First-principles data

crystal & space group & theory & enthalpy of formation [eV atom⁻¹] \\
\hline
Pd8AlSn2 & Immm & r²SCAN & -0.53 \\
K3CaHAs2O8 & C2/m & r²SCAN & -2.00 \\
MnZn5 & Amm2 & r²SCAN & -0.03 \\
AgGaAl14 & Amm2 & r²SCAN & 0.04 \\